First-principles data

We ran DFT (r2SCAN) on MoCsO2F3 (space group Imma) and found that its bulk modulus B0 is 23 GPa.
We ran r2SCAN+U on SrNi2(AsO4)2 (space group R-3) and found that its bulk modulus B0 is 73 GPa.
We ran DFT (r2SCAN) on Ho(CH3ON)2(HCO2)3 (space group C2) and found that its bulk modulus B0 is 40 GPa.
We ran DFT (r2SCAN) on Ba3Ge6O9N4 (space group P3) and found that its bulk modulus B0 is 76 GPa.
We ran r2SCAN+U on MgMnF4 (space group P21/c) and found that its bulk modulus B0 is 97 GPa.
We ran DFT (r2SCAN) on RhLaN (space group P4_2/mmc) and found that its bulk modulus B0 is 142 GPa.
We ran r2SCAN+rVV10 on InLa2Te (space group Cmcm) and found that its bulk modulus B0 is 56 GPa.
When MnV2O10P2 (space group P2_1/c) is calculated with r2SCAN+U, the bulk modulus B0 is 97 GPa.
When PtNi6Co2 (space group C2/m) is calculated with DFT (r2SCAN), the bulk modulus B0 is 222 GPa.
We ran r2SCAN+rVV10 on MoWSe4 (space group P-6m2) and found that its bulk modulus B0 is 51 GPa.
We ran DFT (r2SCAN) on Pd8Ca (space group I4/mmm) and found that its bulk modulus B0 is 145 GPa.
When silver selenide (Ag2Se) (space group Pnma) is calculated with DFT (r2SCAN), the bulk modulus B0 is 63 GPa.
We ran r2SCAN+rVV10 on ScAuSrTe3 (space group P2_1/m) and found that its bulk modulus B0 is 42 GPa.
We ran DFT (r2SCAN) on Ga12AuY4 (space group Im-3m) and found that its bulk modulus B0 is 84 GPa.
When SrPdIn2Ge (space group I4mm) is calculated with DFT (r2SCAN), the bulk modulus B0 is 66 GPa.
We ran DFT (r2SCAN) on SrAl2S4 (space group Cccm) and found that its bulk modulus B0 is 40 GPa.
When Ag3MgCa4 (space group P4/mmm) is calculated with DFT (r2SCAN), the bulk modulus B0 is 35 GPa.
When IrNi3Sc2Ge4 (space group P-4m2) is calculated with DFT (r2SCAN), the bulk modulus B0 is 153 GPa.
We ran DFT (r2SCAN) on CuMgLaP2 (space group P3m1) and found that its bulk modulus B0 is 80 GPa.
When germanium monoxide (GeO) (space group Pmn2_1) is calculated with r2SCAN+rVV10, the bulk modulus B0 is 37 GPa.
We ran DFT (r2SCAN) on Zn2Rh7Ba3 (space group R-3m) and found that its bulk modulus B0 is 111 GPa.
We ran r2SCAN+rVV10 on Ca5YTe6 (space group C2/m) and found that its bulk modulus B0 is 46 GPa.
When Al2CuNi5 (space group I4/mmm) is calculated with DFT (r2SCAN), the bulk modulus B0 is 197 GPa.
We ran r2SCAN+rVV10 on Bi3Pd (space group Im-3) and found that its bulk modulus B0 is 69 GPa.